{"formula": "CO2-III", "sg": "Cmce", "case": "at 8 GPa", "xc": "HISS", "electron band mass [mₑ]": 1.03}
{"formula": "orthorhombic FeMg3O4", "sg": "No. 65", "xc": "DFT-HSE06", "remark": "not the ground state", "electron band mass [mₑ]": 0.35}